At the r2SCAN meta-GGA level, the asymmetric (2 -1 -3)/(-3 1 -16) GB with 82° misorientation in Os2Al3-type Ru2Al3 shows an area-normalized excess volume of 0.34 Å, a closest Al-Al approach of 2.41 Å, a minimum Al-Ru internuclear distance of 2.31 Å and a closest Ru-Ru approach of 2.67 Å.
According to HSE06 on r2SCAN geometries, an O atom (bonded to 3 In and 1 Ga at 2.05 to 2.29 Å) in amorphous mixed oxide of indium, gallium and zinc in the atomic proportions 4:1:1 (quenched, defect-free, sample ID 1) (remark: such values missed their lab check; a learned potential made the glass) has a NQCC C_Q for ¹⁷O of -1.81 MHz.
At the r2SCAN + spin-orbit coupling level, NiGe2 (Cmce, no. 64) (r2SCAN-optimized geometry, lattice parameters a > b > c) shows an a-axis ρ₀λ figure of merit in the constant-mean-free-path approximation of 20.8 ×10⁻¹⁶ Ω m², a b-axis ρ₀λ figure of merit in the constant-mean-free-path approximation of 10.5 ×10⁻¹⁶ Ω m², a ρλ along the c axis at constant λ of 10.4 ×10⁻¹⁶ Ω m² and a resistivity scaling figure of merit ρλ (constant-λ approximation, from orientation-averaged σ) of 12.5 ×10⁻¹⁶ Ω m².
At the r2SCAN meta-GGA level, Va_Ta migration in α-Ta (path: a nearest-neighbour hop) (remark: the same calculation in PBEsol missed its lab check) shows an activation volume for migration (positive when the barrier increases with pressure) of 0.3 Å³, a strain derivative of the migration barrier for biaxial strain in the (110) plane (tensile positive), minimum over orientations of -39 meV/%, a dE_m/dε for in-plane biaxial strain, (110) plane (ε > 0 in tension, max. over orientations) of 33 meV/% and a dE_m/dε (uniaxial stress ∥ [100], tensile ε > 0) of -1 meV/%.
At the r2SCAN meta-GGA level, a Zn atom (bonded to 4 O at 1.86 to 2.32 Å) in amorphous mixed oxide of indium, gallium and zinc in the atomic proportions 5:1:3 (quenched, defect-free, sample ID 1) (remark: such values missed their lab check; a learned potential made the glass; the sign means little, as η is near 1) shows a QCC C_Q for Zn-67 of 42.4 MHz and a quadrupolar asymmetry parameter η_Q of 0.98.
At the CCSD(T)//PBE0-D3(BJ) level, the gas-phase reaction Y(OtBu)3 → Y(OtBu)2 + OtBu (remark: not checked against measurements) shows a BDE_298 of 474.0 kJ/mol.
According to r2SCAN+rVV10, a C atom (bonded to 3 H and N; one of 2 alike) of intact adsorbed SiMe3(NMe2) on amorphous HfO2 with 6.7 OH per nm² (coverage 0.84 per nm²) (remark: one small patch, and a learned potential made the glass) has a shortest C–H bond length of 1.08 Å, a largest bonded C–H distance of 1.10 Å, a d(C–N) of 1.48 Å and a vertical distance above the highest heavy atom of the adsorbate-free surface of -0.6 Å.
At the r2SCAN meta-GGA level, the (11-24) twin boundary of WC-structured TaN (remark: not checked against measurements) shows a work of separation per unit area of 3.84 J/m^2.
According to rev-vdW-DF2, the reaction HCN* → CN* + H* on Si/Ti-terminated C54-TiSi2(131) (axes a < b < c) (remark: this method missed its lab check; the surface itself rearranges) has an E_TS − E_IS, with the adsorbed reactant as initial state of 0.71 eV.
According to ωB97M-V//ωB97X-D3(BJ), gaseous Ti(SH) (name: (sulfanyl)titanium) has an energy change of the anion on relaxation from the neutral geometry of -0.04 eV.
At the ωB97M-V//ωB97X-D3(BJ) level, gaseous IrF3(OH)⁺ (singlet, cation of: trifluoro(hydroxo)iridium) (remark: a ground state's spin is unsure) shows a ΔE(singlet → triplet) excluding zero-point energy of 0.19 eV and a ΔE_el (quintet − singlet) of 0.42 eV.
According to HSE06 ΔSCF on r2SCAN geometries, a hydroxyl's O at interstitial H (charge +1) in amorphous InGaZnO4 cooled from the melt at 270 K/ps (remark: a learned potential made the glass; without the cell's charged background, about 0.2 eV higher per unit of positive charge; some sites include a lasting rearrangement of the glass) has an O 1s core-level binding energy shift relative to the O average in the defect-free film, averaged over the 5 sites bonded to 1 In and 2 Zn of 1.49 eV.
At the a collision-limit estimate on r2SCAN-D4//PBE0-D3(BJ) level, the gas-phase reaction [MnBr2]2 → 2 MnBr2 (remark: not checked against measurements; a ground state's spin is unsure) shows an upper limit of log10 k∞ (k∞ in s⁻¹) at 200 °C of 2.5, an upper limit of log10 k∞ (k∞ in s⁻¹) at 300 °C of 5.3 and an upper limit of log10 k∞ (k∞ in s⁻¹) at 400 °C of 7.2.
According to HISS, interstitial H near the interface of nitrided SiO2 on 4H-SiC(11-20) (3.8 Å into the amorphous SiO2 from interface 2, bonded to 1 N at charge +1, bonded to 1 Si at charge -1) (remark: one site in one model; one charge is only metastable; its depth differs with its charge; the same calculation in HSE06 missed its lab check) has an ε(+1/0) − E_VBM, 4H-SiC of 4.06 eV.
At the r2SCAN meta-GGA level, a vacant La site in hexagonal La2O3 (net spin moment: 1 μB for charge 0, 0 μB for charge -1, metastable defect configuration for charge -1) (remark: the same atoms are lower as another defect; such energies were too low in their lab check) shows a vertical emission energy for radiative electron capture at charge state 0 of 2.55 eV.
According to r2SCAN+rVV10, the reaction imidazole → N2C3H3* + H* (by N-H scission, opening one of the surface's Si-N bonds) on amorphous Si3N4 with 4.3 NH2 and 4.3 NH per nm² (1.16 nm² cell) (remark: this method missed its lab check on barriers; its edge-sharing tetrahedra may be unusually reactive; one patch of a glass that a learned potential made; the slab has a lower form) has an activation barrier from the adsorbed state of 1.09 eV and a TS energy relative to separated reactants of 0.13 eV.
According to PBE0-D3(BJ)//ωB97X-D3(BJ), the gas-phase electron-impact dissociative ionization SiF2BrI + e⁻ → Br⁺ + SiF2I + 2e⁻ (remark: not checked against measurements) has a thermodynamic threshold (T = 0 K) of 15.68 eV.
At the ωB97M-V/C-PCM//B3LYP-D4 level, H3PO4-promoted Si–N hydrolysis of the silicon nitride model cluster Si(NHSiH3)(NH2)2-NHSiH3 in water (associative pathway, 3 additional explicit waters, etchant concentration 1 mol/L) (remark: this method missed its lab check; the change with temperature is unreliable; probably overstates the barrier, as another protonated group would leave first; ωB97M-V's Si-N barriers are far below those from measured etch rates) shows a decadic logarithm of the Eyring–Polanyi rate per bond in s⁻¹ at 80 °C with etchant at 1 mol dm⁻³ of 5.0 and a decadic logarithm of the Eyring–Polanyi rate per bond in s⁻¹ at 160 °C with etchant at 1 mol dm⁻³ of 5.4.
According to DFT (PBEsol), the band of the wag of CH2 bonded to C and N (2 modes per cell) at the reacting site after the step N-H* + Hf(NEtMe)4 → N-Hf(NEtMe)3* + HNEtMe on (10-10) surface of AlN with one NH2 group bonded to each outermost aluminum and one hydrogen atom to each outermost nitrogen (cell area 0.9 nm²) (remark: not checked against measurements; the product may have lower forms; rough, from few k-points) has an in-plane IR intensity per cell (x + y) of 32 km/mol.
At the PBE0-D3(BJ)/SMD//B3LYP-D4 level, the aqueous cleavage of the Si-O bond of Si(OH)2F-OSiH3 (a cluster model of SiO2) by two HF (3 further explicit waters, etchant at 1 mol/L, its parts already together, an alternative to the lowest path found, associative path) (remark: this method missed its lab check) shows a maximum Gibbs energy rise from the reactants or any minimum to a later transition state at 25 °C of 53.7 kJ/mol.
At the r2SCAN meta-GGA level, Pd on Zr's site in monoclinic ZrO2 (P21/c) shows a d_min(Pd–O), q = -2 of 1.97 Å, an off-centre displacement of the Pd atom at charge -2 of 0.79 Å, a d_min(Pd–O), q = -3 of 2.07 Å, an off-centre displacement of the Pd atom at charge -3 of 0.80 Å, a d_min(Pd–O), q = -4 of 1.96 Å and an off-centre displacement of the Pd atom at charge -4 of 1.28 Å.
According to ωB97M-V//r2SCAN+rVV10, Ti(OiPr)4 adsorbed on hydroxylated anatase TiO2(001), with 4.7 terminal OH per nm² (coverage 0.39 per nm², intact) (remark: not checked against measurements; the real surface's reconstruction is left out) has an adsorption energy (negative if bound) of -1.97 eV.
At the r2SCAN+rVV10 with HSE06 band edges level, substitutional Nb on the Mo site in α-MoTe2 (remark: this method missed its lab check) shows a highest stable charge state of 0.00 e and a lowest charge state that is stable of -1 e.
At the transition-state theory on rev-vdW-DF2//r2SCAN+rVV10 level, the reaction [CHO2]* + HfCl4 → Cl* + [CHO2]HfCl3 at a full inhibitor layer of HCOOH (bound by HCOOH + OH* → CHO2* + H2O; 4.1 per nm²) on a-SiO2 slab with 4.1 surface OH per nm² (supercell area 1.45 nm², p_gas = 10 Pa) (remark: not checked against measurements; from a constrained structure, not a true saddle; one patch of a glass that a learned potential made; the slab has a lower form; with estimated vibrations) shows an Arrhenius E_a of the reaction from the adsorbed state at 250 °C of 1.35 eV, a decadic logarithm of the rate coefficient in s⁻¹ for reaction out of the adsorbed state at 250 °C of 0.1, a common logarithm of the rate coefficient for the reverse process (per second) at 250 °C of 3.9 and a log10 of the reactive uptake coefficient at 250 °C of -8.1.
At the B2GP-PLYP-D3(BJ)//ωB97X-D3(BJ) level, the gas-phase dissociative ionization e⁻ + InMeI2 → InMeI + I⁺ + 2 e⁻ (remark: not checked against measurements) shows a thermodynamic threshold (T = 0 K) of 13.12 eV.
According to r2SCAN + T-matrix and Boltzmann transport, substitutional Hf on the Mg site in MgO (Fm-3m, no. 225) (charge state +2, free-carrier scattering neglected, defect concentration 1 × 10²⁰ cm⁻³, T = 300 K, RTA) (remark: this method missed its lab check on dopants that give free carriers; the defect's scattering is probably a little low) has a frequency up to which the spectral thermal conductivity integrates to 50% of κ_lat of 6.8 THz and a mean free path below which phonons carry 50% of the heat of 21 nm.
At the B3LYP-D4/C-PCM with no outer waters level, CoF2(H2O)4⁺ (aq) (six-coordinate octahedral, total spin 0) shows a Co–F bond length of 1.831 Å, a shortest bond distance between cobalt and an aqua ligand of 1.920 Å and a longest Co–water bond distance of 1.927 Å.
According to transition-state theory on rev-vdW-DF2//r2SCAN+rVV10, the reaction HfCp(NMe2)3 → C11H22HfN3* + H* (by C-H scission; HfCp(NMe2)3 = (cyclopentadienyl)tris(dimethylamido)hafnium) at a full inhibitor layer of aniline (bound by aniline → C6H6N* + ½ H2; 2.0 per nm²), less one molecule per cell, on pristine W(110) (supercell area 1.48 nm², p_gas = 10 Pa) (remark: not checked against measurements; an unconfirmed saddle; with estimated vibrations) has a log10 of the net rate per site in s⁻¹ at 150 °C, ignoring competing reactions of 4.0, a log10 of the net rate per site in s⁻¹ at 250 °C, ignoring competing reactions of 4.1 and a log10 of the net rate per site in s⁻¹ at 350 °C, ignoring competing reactions of 3.6.
At the rev-vdW-DF2 on r2SCAN+rVV10 geometries level, one Ar atom in OSG (SiCOH) with a Si-CH2-Si to Si-O-Si ratio of 1:3 (Si32C16O48H32 cell) (remark: not checked against measurements; the glass is a bond-switching model) shows a median percolation barrier for permeation through 5 glass cells, each measured from the free gas of 0.81 eV and an overall diffusion barrier along the optimal minimum-energy path (MEP) through the glass, referenced to the lowest-energy site (5-cell median) of 1.02 eV.
At the PBE0-D3(BJ)//ωB97X-D3(BJ) level, the metathesis reaction SiF4 + AlCl3 → SiClF3 + AlCl2F in the gas phase (remark: not checked against measurements) shows a reaction enthalpy ΔH_r (298 K) of 30.8 kJ/mol.
According to DFT-LDA, polar orthorhombic ZrO2 (space group Pca2_1) with 12.5% of the cations replaced by Gd and 12.5% by Nb (0 GPa, Zr24Gd4Nb4O64 quasirandom supercell, single configuration, single domain, 1-axis on the long axis, 3-axis on the polarization vector as defined from cubic fluorite) (remark: not checked against measurements) has an elastic constant C44 of 80 GPa, an elastic constant C55 of 82 GPa and an elastic constant C66 of 120 GPa.
At the r2SCAN+rVV10 level, a dangling bond on an N atom bonded to three Ga, near the Al2O3–GaN(0001) interface (1.1 Å into the GaN from interface 2, the N face, (000-1), of GaN against Al2O3, total charge 0, reaction: among the atoms of N• + H2, a step that breaks N-H and forms N-H) (remark: one path at one site in one model; a more direct path may be much lower; not checked against measurements) shows a ΔE‡ (forward) of 0.54 eV and a barrier height for the reverse reaction of 0.54 eV.